Compound & Space group & Method & Remark & Result \\
\hline
ordered Mo0.25W0.75Te2 & Imm2 & r²SCAN+rVV10 & doubtful & average electron effective mass 0.47 m_e \\
ordered Ba0.25Ca0.75S & Cmmm & DFT-PBEsol & - & Voigt–Reuss–Hill shear modulus 35.18 GPa; polycrystalline Young's modulus (Hill) 87.44 GPa; Poisson's ratio (Voigt–Reuss–Hill average) 0.243; longitudinal sound speed in the polycrystalline material 5.661 km s⁻¹; transverse wave speed c_T in a polycrystalline solid 3.299 km s⁻¹ \\
Li8SF6 & R-3 & PET-MAD-S 1.6+D3(BJ) (machine-learned potential) & - & elastic constant C44 20.31 GPa; Poisson's ratio (Voigt–Reuss–Hill average) 0.304; longitudinal sound speed in the polycrystalline material 6.095 km s⁻¹; transverse wave speed c_T in a polycrystalline solid 3.231 km s⁻¹; Debye temperature (elastic) 495.9 K \\
TaSrAsO6 & P312 & DFT-HSE06 & - & computed energy gap 4.38 eV \\